Compound & Case & Functional & Remark & Energy change per molecule on reaction of the gas with the uncoated surface (negative if energy is released) [eV] & Work function of the bare surface [eV] \\
\hline
bare Pt(111) & ordered monolayer of the carboxylic acid C7H6O2 (R-COOH → RCOO* + ½ H2, R = phenyl), 5 molecules per nm², 2 per cell & r²SCAN+rVV10 on rev-vdW-DF2 geometries & not checked against measurements & -0.82 & 5.83 \\